{"formula": "Ga-Zn-O in the amorphous phase (Ga:Zn at. ratio 5:1)", "case": "O atom (bonded to 2 Ga and 2 Zn; 3.02 Å from the defect) at an O vacancy (charge 0; the missing O was bonded to 3 Ga; nearest metals Ga at 1.5 Å, Ga at 1.8 Å, Ga at 2.4 Å, Zn at 3.2 Å and Ga at 3.5 Å)", "xc": "HSE06 on r²SCAN geometries", "remark": "such values missed their lab check; a learned potential made the glass", "nuclear quadrupole coupling constant C_Q of ¹⁷O [MHz]": -4.07}
{"formula": "amorphous In-Ga-Zn oxide (In:Ga:Zn = 1:4:1)", "case": "O atom (bonded to 1 In and 2 Ga; 2.71 Å from the defect) at an O vacancy (charge +2; the missing O was bonded to 1 In and 2 Ga; nearest metals Ga at 2.6 Å, In at 2.6 Å, Ga at 2.8 Å, Ga at 3.0 Å and Ga at 3.2 Å)", "xc": "HSE06 on r²SCAN geometries", "remark": "such values missed their lab check; a learned potential made the glass", "nuclear quadrupole coupling constant C_Q of ¹⁷O [MHz]": 6.19}
{"formula": "In-Ga-O in the amorphous phase (In:Ga at. ratio 1:5)", "case": "O atom (bonded to 3 Ga at 1.81 to 1.98 Å), pristine, quenched model 7", "xc": "HSE06 on r²SCAN geometries", "remark": "such values missed their lab check; a learned potential made the glass", "nuclear quadrupole coupling constant C_Q of ¹⁷O [MHz]": 6.11}
{"formula": "amorphous indium gallium zinc oxide with an atomic ratio of In:Ga:Zn = 2:3:1", "case": "O atom (bonded to 1 In, 1 Ga and 1 Zn; 3.54 Å from the defect) at interstitial H (charge -1; as a hydroxyl; nearest metals Zn at 2.4 Å, Ga at 2.6 Å, In at 2.7 Å, In at 2.8 Å and Ga at 3.0 Å)", "xc": "r²SCAN", "remark": "such values missed their lab check; a learned potential made the glass; it may ionize in a larger cell; metals trap two of the electrons, and in HSE06 such forms are almost never as stable as charge +1", "nuclear quadrupole coupling constant C_Q of ¹⁷O [MHz]": 3.78, "electric field gradient asymmetry parameter": 0.87}
{"formula": "amorphous Ga-Zn oxide (Ga:Zn = 1:1)", "case": "O atom (bonded to 2 Ga and 1 Zn; 3.89 Å from the defect) at interstitial H (charge +1; as a hydroxyl; nearest metals Zn at 2.3 Å, Ga at 2.3 Å, Zn at 2.4 Å, Ga at 2.6 Å and Ga at 2.6 Å)", "xc": "r²SCAN", "remark": "such values missed their lab check; a learned potential made the glass; the sign means little, as η is near 1", "nuclear quadrupole coupling constant C_Q of ¹⁷O [MHz]": 4.53, "electric field gradient asymmetry parameter": 1}
{"formula": "amorphous In-Ga oxide (In:Ga = 2:1)", "case": "O atom (bonded to 2 In and 1 Ga; 3.49 Å from the defect) at an O vacancy (charge 0; the missing O was bonded to 4 In; nearest metals In at 1.8 Å, In at 2.1 Å, In at 2.3 Å, In at 2.7 Å and Ga at 3.7 Å)", "xc": "r²SCAN", "remark": "such values missed their lab check; a learned potential made the glass", "nuclear quadrupole coupling constant C_Q of ¹⁷O [MHz]": 3.39, "electric field gradient asymmetry parameter": 0.73}
{"formula": "In-Ga-O in the amorphous phase (In:Ga at. ratio 1:2)", "case": "O atom (bonded to 3 Ga; 2.28 Å from the defect) at interstitial H (charge -1; as H on metal; nearest metals In at 1.8 Å, In at 1.9 Å, Ga at 2.6 Å, Ga at 3.0 Å and Ga at 3.1 Å)", "xc": "LAK on r²SCAN geometries", "remark": "such values missed their lab check; a learned potential made the glass; usually not the lowest form at this charge; includes a lasting rearrangement of the glass", "nuclear quadrupole coupling constant C_Q of ¹⁷O [MHz]": 6.47}